Q: What does B3LYP-D4/C-PCM with no outer waters give for the neutral complex [MoOF(OH)$_{2}$(H$_{2}$O)$_{2}$] in water (distorted octahedral, doublet)?
A: The d(O–H) of the most positively charged hydrogen is 0.973 angstrom, the zero-point energy is 211.9 kJ/mol and the number of atoms coordinated to Mo is 6.

Q: What does transition-state theory on r2SCAN+rVV10 give for one Ar atom in a-SiN:H with 20 at.% H (Si$_{44}$N$_{62}$H$_{26}$ model) (at one cell's bottleneck, in a ring of 8 Si and 8 N atoms, centred 1.36 Å from the nearest atom of the undisturbed glass, closest contact Ar to H 2.22 Å) (remark: not checked against measurements; the glass is a bond-switching model; uncertain by an order of magnitude or more; a real film may be far more permeable)?
A: The log10 of that cell's dilute-gas permeability in mol/(m s Pa) at 25 °C is -59.3, the log10 of that cell's dilute-gas permeability in mol/(m s Pa) at 200 °C is -42.7 and the log10 of that cell's dilute-gas permeability in mol/(m s Pa) at 400 °C is -34.3.

Task: estimate the CCSD(T)//ωB97X-D3(BJ) result for the gas-phase silylation Cu(Me-amd) + SiH4 → Cu(SiH3) + HMe-amd (HMe-amd: N,N'-dimethylacetamidine, Me-amd: N,N'-dimethylacetamidinate) (remark: not checked against measurements; the saddle lies below the separated products; its basis overbinds saddles with such heavy atoms, so the barrier is probably too low).
Answer: singlet TS enthalpy relative to isolated reactants (T = 298 K) -19.9 kJ/mol

Task: estimate the ωB97M-V//ωB97X-D3(BJ) result for the gas-phase protolysis Al(CH3CH(CH3)O)(CH3)2 + HCl → Al(CH3CH(CH3)O)(CH3)Cl + CH4.
Answer: enthalpy change of the reaction at 298 K -167.1 kJ/mol, Δ$_{r}$G(100 °C, 1 bar) -156.4 kJ/mol, Δ$_{r}$G(200 °C, 1 bar) -153.6 kJ/mol, Δ$_{r}$G(300 °C, 1 bar) -150.7 kJ/mol and Δ$_{r}$G(400 °C, 1 bar) -147.6 kJ/mol

Q: What does HSE06 + transition-state theory with r2SCAN prefactors give for an O vacancy filled by one H in amorphous In-Ga-Zn oxide, In:Ga:Zn atomic ratio 1:2:1 (mean over sites) (remark: a learned potential made the glass; not checked against measurements; in r2SCAN it would probably ionise first at some sites)?
A: The log10 hopping rate [s⁻¹], metal-bound H to OH, lowest-E$_{a}$ hop, charge state +1, 100 °C is -2.9, the log10 hopping rate [s⁻¹], metal-bound H to OH, lowest-E$_{a}$ hop, charge state +1, 250 °C is 1.7 and the log10 hopping rate [s⁻¹], metal-bound H to OH, lowest-E$_{a}$ hop, charge state +1, 400 °C is 4.3.

Task: estimate the r2SCAN+rVV10 result for the etch step (*Ge)3GeCl + Cl2(g) → (*Ge)2GeCl2 + *GeCl (Cl2 breaking the Ge-Ge back bond) on Ge(111):Cl with one Cl per top Ge (1.25 nm² cell) (remark: a ligand bridges two atoms, which the equation doesn't show; other bonds change too).
Answer: ZPE(product) − ZPE(separated reactants) 0.03 eV

Q: What does r2SCAN-D4//ωB97X-D3(BJ) give for the gas-phase dissociative ionization e⁻ + SiEt(NMe2)2 → SiEt(NMe2) + NMe2⁺ + 2 e⁻ (remark: not checked against measurements; a ground state's spin is unsure; the ion is taken intact, though it has a lower isomer)?
A: The thermodynamic threshold (T = 0 K) is 10.89 eV.

Q: What does r2SCAN meta-GGA give for ZrO$_{2}$ in the tetragonal P42/nmc phase with 3.12% lanthanum and 3.12% niobium substitution on the cation sublattice (stress-free, one quasi-random Zr30LaNbO64 cell) (remark: the same calculation in r2SCAN+rVV10 missed its lab check)?
A: The energy relative to the polar orthorhombic Pca2_1 phase is 21.9 meV per formula unit.

Task: estimate the DFT (PBEsol) result for a perovskite cell of 4 SrTiO$_{3}$ units with co-substitution of 1 Sr by La and 1 Ti by Al (lowest arrangement found, (001) film clamped to the lattice of LaNiO3, space group P2, pseudocubic axes a ≤ b) (remark: the same calculation in PBEsol on the r2SCAN+rVV10 structure missed its lab check; for one orientation of the dopants).
Answer: electronic contribution to the permittivity along a 5.65, b-axis optical permittivity 5.79 and high-frequency dielectric constant along c 5.67

Q: What does scalar-relativistic r2SCAN give for a two-atom system of uncharged B and Te in free space (lowest electronic state found, head-on collision, by centre-of-mass energy) (remark: not checked against measurements)?
A: The apsis of the collision at 1000 eV is 0.4066 angstrom and the apsis of the collision at 3000 eV is 0.2561 angstrom.

Q: What does r2SCAN ΔSCF on r2SCAN+rVV10 geometries give for a Cl atom (bonded to Zr; accepting an H bond from O; Cl-Zr 2.59 Å; one of 3 alike) of intact adsorbed ZrCl4 on a-InGaZnO$_{4}$ functionalized with OH at 6.9 groups/nm² (coverage 0.86 per nm²) (remark: not checked against measurements; one small patch, and a learned potential made the glass; the surface is metastable, as it has a lower form; a bond of the surface opens)?
A: The Cl 2p3/2 binding energy minus that of Cl bonded to Zr in gaseous ZrCl$_{4}$ is -3.33 eV, the Cl 2p3/2 CLS in the initial-state approximation, relative to Cl bonded to Zr in isolated ZrCl$_{4}$ molecules is -2.01 eV and the Cl 2p3/2 BE shift due to final-state effects, referenced to Cl bound to Zr in ZrCl$_{4}$ vapor is -1.32 eV.

Task: estimate the transition-state theory on rev-vdW-DF2//r2SCAN+rVV10 result for the reaction Ru(chd)(CO)3 → Ru(chd)(CO)2* + CO (Ru(chd)(CO)3 = tricarbonyl(1,3-cyclohexadiene)ruthenium) at a full inhibitor layer of butylphosphonic acid (bound by BuPO3H2 + OH* → PC4H10O3* + H2O; 3.4 per nm²), less one molecule per cell, on amorphous SiO$_{2}$ with 4.1 OH per 100 Å² of surface (1.45 nm² cell, gas at 10 Pa) (remark: not checked against measurements; from a constrained structure, not a true saddle; one patch of a glass that a learned potential made; the slab has a lower form; with estimated vibrations).
Answer: log10 of the forward rate constant from the adsorbed state (s⁻¹) at 250 °C -8.0

Q: What does DFT (PBEsol) give for wurtzite AlN with Hf on 6.25% of the cation sites and compensating vacancies on 2.08% of the cation sites (stress-free, one quasi-random Al44Hf3N48 cell)?
A: The longitudinal sound velocity v$_{33}$^D is 9.27 km/s.

Task: estimate the r2SCAN+rVV10 result for an antipolar Pbca ZrO$_{2}$ (010) slab in vacuum (6 cation layers) (indexed on a 10.1 × 5.3 × 5.1 Å cell, in-plane lattice relaxed, with areas as cut, bare) (remark: not checked against measurements; the k-mesh can miss a band edge).
Answer: VBM depth below the mean vacuum level of the two faces 8.13 eV, electron affinity averaged over both surfaces 4.50 eV and theoretical energy gap (counting any surface states) 3.63 eV

Q: What does r2SCAN+rVV10//rev-vdW-DF2 give for release of N,N'-dimethylacetamidinate from adsorbed Al(Me-amd)(C$_{2}$H$_{5}$) as Me-amd*, leaving Al(C$_{2}$H$_{5}$)*, on Al/Ir-terminated IrAl(110) (Me-amd: N,N'-dimethylacetamidinate) (remark: the same calculation in rev-vdW-DF2 missed its lab check; the saddle has no imaginary mode on a rigid slab)?
A: The forward activation barrier from the adsorbed reactant is 0.26 eV.

Task: estimate the HSE06 hybrid DFT result for Ag on Sn's site in rutile SnO2 [P42/mnm] (remark: less sure for a partly filled d or f shell; the host's gap may be too narrow).
Answer: transition level ε(+/0) measured from the VBM 0.88 eV, transition level ε(+/0) measured down from the CBM 1.98 eV, transition level ε(0/−) measured from the VBM 1.41 eV and transition level ε(0/−) measured down from the CBM 1.46 eV